{"formula": "Zr2Zn3", "sg": "Cmcm", "xc": "MACE-MPA-0 (machine-learned potential)", "lowest ω_opt(Γ) (< 0 if imaginary) [1/cm]": 55.30}
{"formula": "SnGe₂", "sg": "I-4m2, tetragonal", "case": "(1 0 0) surface plane, film thickness: 4.2 Å, termination: H", "xc": "DFT (PBEsol)", "surface formation energy with respect to the bulk and H₂ molecules [J/m^2]": 0.364}
{"formula": "Mg₃AgIn₁₂", "sg": "P4/mmm, tetragonal", "xc": "GAM", "electronic density of states near the Fermi level (within about 0.4 eV) [states/eV per atom]": 0.432}
{"formula": "TiNiAl₂", "sg": "P4/mmm, tetragonal", "case": "(1 1 0) surface plane, film thickness 6.0 Å", "xc": "DFT (PBEsol)", "work function [eV]": 4.4}
{"formula": "ordered In₀.₅Ga₀.₅As", "sg": "I-42m, tetragonal", "xc": "r2SCAN meta-GGA", "a [angstrom]": 5.891, "lattice parameter c [angstrom]": 23.52}
{"formula": "NaRaIrH₆", "sg": "F-43m, cubic", "xc": "PET-MAD-S 1.6 (machine-learned potential)", "lowest ω_opt(Γ) (< 0 if imaginary) [1/cm]": 86.84}
{"formula": "HfPd3Al2", "sg": "P-3m1", "xc": "r2SCAN meta-GGA", "volume [Å³/atom]": 16}
{"formula": "MnCo2Al", "sg": "Fm-3m", "case": "Ni substituting for Co, 25% Ni", "xc": "DFT (PBEsol)", "a [angstrom]": 5.655, "average bond length at the dopant site (8 nearest neighbors) [angstrom]": 2.458, "relative change in volume per atom [%]": 1.633}
{"formula": "Na₅HCl₄", "sg": "C2/m, monoclinic", "xc": "r2SCAN meta-GGA", "formation energy per atom [eV/atom]": -1.7}
{"formula": "TiAlN2", "sg": "R-3m", "case": "(11-20) surface, 7.2 Å film", "xc": "MEAM (force field)", "surface energy γ [J/m^2]": 2.6}
{"formula": "Ca₃Cu₂Zn₂Sb₄", "sg": "P-3m1, trigonal", "xc": "AM05", "electronic density of states near the Fermi level (within about 0.4 eV) [states/eV per atom]": 0.125}
{"formula": "ordered Cs₀.₆Rb₀.₄I", "case": "slab model of the (100) surface, ~8 Å thick ({211} of the parent cubic lattice), outermost Cs replaced by Na", "xc": "HSE06 hybrid DFT", "ionization potential (IP) [eV]": 6.5}
{"formula": "CoNi₂Si₃", "sg": "P2₁/m, monoclinic", "xc": "BEEF-vdW", "formation energy per atom [eV/atom]": -0.4}
{"formula": "NaCuClI", "sg": "P3m1, trigonal", "case": "neutral copper vacancy, simulation box of 36 atoms", "xc": "DFT (PBEsol)", "mean outward displacement of first-shell atoms from the defect site [angstrom]": 0.217, "maximum host-atom displacement [angstrom]": 0.815}
{"formula": "CuGaGe", "sg": "F-43m, cubic", "case": "gallium-site aluminum, 1 out of 8", "xc": "r2SCAN meta-GGA", "electronic density of states near the Fermi level (within about 0.4 eV) [states/eV per atom]": 0.310}
{"formula": "Pd₅Al₂", "sg": "C2/c, monoclinic", "case": "(0 0 1) surface plane, film thickness 3.6 Å", "xc": "r2SCAN+SOC", "remark": "doubtful: it includes the strain energy of another functional's geometry", "surface energy γ [J/m^2]": 1.7}
{"formula": "modified-fluorite ruthenium dioxide", "case": "ruthenium-site chromium, 1 out of 8", "xc": "PBEsol+SOC", "remark": "doubtful: the run may have ended in a false, metastable or unconverged electronic or spin state", "electronic density of states near the Fermi level (within about 0.4 eV) [states/eV per atom]": 0.663, "total spin magnetic moment of the cell [μB]": 0.018, "maximum site-projected spin moment [μB]": 0.056, "max. abs. orbital moment on a single atom [μB]": 0.005}
{"formula": "AuCu₄Sn", "sg": "F-43m, cubic", "case": "tin-site indium, 1 out of 4", "xc": "r2SCAN+SOC", "electronic density of states near the Fermi level (within about 0.4 eV) [states/eV per atom]": 0.355}
{"formula": "Cu₂SiSe₄", "sg": "I-42m, tetragonal", "case": "neutral copper vacancy, 35-atom cell, chemical potentials of the pure elements", "xc": "DFT (PBEsol)", "ΔE_f [eV]": 1.2}
{"formula": "Ba₂IrAl", "sg": "R3m, rhombohedral", "xc": "BLYP", "electronic density of states near the Fermi level (within about 0.4 eV) [states/eV per atom]": 0.835}
{"formula": "Pd2AuAg2In2", "sg": "C2/m", "xc": "optPBE-vdW", "theoretical band gap E_g [eV]": 0.0}
{"formula": "CoPt₂", "sg": "Cmcm, orthorhombic", "xc": "PBEsol+SOC", "electronic density of states near the Fermi level (within about 0.2 eV) [states/eV per atom]": 1.063, "maximum site-projected spin moment [μB]": 1.863, "max. abs. orbital moment on a single atom [μB]": 0.066}
{"formula": "calcium iridate (CaIrO₃)", "sg": "R-3, rhombohedral", "xc": "TASK", "electronic density of states near the Fermi level (within about 0.2 eV) [states/eV per atom]": 0.297, "spin polarisation near the Fermi level [%]": -55.26, "maximum site-projected spin moment [μB]": 0.630}
{"formula": "rocksalt tin telluride", "sg": "Fm-3m, cubic", "case": "tellurium-site bismuth, 1 out of 16", "xc": "HSE06 hybrid DFT", "remark": "doubtful: it includes the strain energy of another functional's geometry", "substitutional energy [eV]": 0.9}
{"formula": "InAl₂BP₄", "sg": "Cm, monoclinic", "case": "neutral phosphorus vacancy (site 3 of 4), simulation box of 32 atoms", "xc": "DFT (PBEsol)", "maximum site-projected spin moment [μB]": 0.121}
{"formula": "YAu₂Ga₂", "sg": "Cmme, orthorhombic", "case": "gallium-site zinc (4-fold site), 1 out of 12", "xc": "HSE06 hybrid DFT", "electronic density of states near the Fermi level (within about 0.4 eV) [states/eV per atom]": 0.365}
{"formula": "AgAl5", "sg": "P-3m1", "case": "(10-10) surface, 12.4 Å film", "xc": "HSE06 hybrid DFT", "electronic density of states near the Fermi level (within about 0.2 eV) [states/eV per atom]": 0.380}
{"formula": "Y₂HfN₃", "sg": "I4/mmm, tetragonal", "case": "(0 0 1) surface plane, film thickness 14.1 Å", "xc": "HSE06 hybrid DFT", "theoretical band gap E_g [eV]": 0.0}
{"formula": "AuAlS₂", "sg": "P2/c, monoclinic", "case": "neutral sulfur vacancy, 32-atom cell, chemical potentials of the pure elements", "xc": "r2SCAN meta-GGA", "ΔE_f [eV]": 1.8}
{"formula": "Ag₄Al₃", "case": "slab model of the (100) surface, ~11 Å thick ({211} of the parent cubic lattice), outermost Ag replaced by Li", "xc": "HSE06 hybrid DFT", "work function [eV]": 2.9}
{"formula": "Ca₂MnI₆", "sg": "P-31m, trigonal", "xc": "SOGGA", "remark": "doubtful: it includes the strain energy of another functional's geometry", "formation energy per atom [eV/atom]": -1.4}
{"formula": "In6Se5S", "sg": "P3m1", "case": "Cl substituting for S, 1 in 4", "xc": "HSE06+D3(BJ)", "theoretical E_LUMO − E_HOMO [eV]": 0.000}